| compound | symmetry | functional | remark | result |
|---|---|---|---|---|
| TmOCl | R-3m | DD-r2SCANH | 4f levels left out | calculated bandgap 7.41 eV |
| intermetallic Cu4Zn | I4/m | r2SCAN | - | K0 152 GPa |
| LaLuO2 | R-3m | r2SCAN+rVV10 | - | mass per unit volume 9.67 g/cm^3; energy above the convex hull of competing phases 35 meV per atom; atomization energy per atom 6.83 eV per atom; total density of states (TDOS) at EF 0.16 per eV per atom |
| Rb2Se5 (rubidium selenide) | P2_12_12_1 | r2SCAN+rVV10 | - | mass per unit volume 4.29 g/cm^3; energy above the convex hull of competing phases -13 meV per atom; atomization energy per atom 2.88 eV per atom |